DFT results

KDyO2 (space group R-3m) | DFT-r2SCAN | conduction-band density-of-states effective mass: 1.5 m_e | effective density of states for electrons at T = 300 K: 4.6e+19 cm^-3 | energy distance from the lowest conduction band to the next: 2.53 eV | effective mass of a hole (m*h): 2.0 m_e | valence-band density-of-states effective mass: 4.1 m_e | effective density of states in the valence band at 300 K: 2.1e+20 cm^-3
Ca3Fe2Zr2SiO12 (space group No. 142) | r²SCAN+U | conduction-band density-of-states effective mass: 16 m_e | effective density of states for electrons at T = 300 K: 1.6e+21 cm^-3 | energy separation to the next conduction band of the same spin: 0.00 eV | effective mass of a hole (m*h): 17 m_e | valence-band density-of-states effective mass: 13 m_e | effective density of states in the valence band at 300 K: 1.2e+21 cm^-3
RbNa2TaO4 (space group No. 121) | DFT-r2SCAN | conduction-band density-of-states effective mass: 0.57 m_e | effective density of states for electrons at T = 300 K: 1.1e+19 cm^-3 | energy distance from the lowest conduction band to the next: 2.28 eV | effective mass of a hole (m*h): 7.1 m_e | valence-band density-of-states effective mass: 17 m_e | effective density of states in the valence band at 300 K: 1.8e+21 cm^-3
SrBeF4 (space group P21/c) | DFT-r2SCAN | conduction-band density-of-states effective mass: 0.55 m_e | effective density of states for electrons at T = 300 K: 1e+19 cm^-3 | energy distance from the lowest conduction band to the next: 1.42 eV | effective mass of a hole (m*h): 10 m_e | valence-band density-of-states effective mass: 15 m_e | effective density of states in the valence band at 300 K: 1.4e+21 cm^-3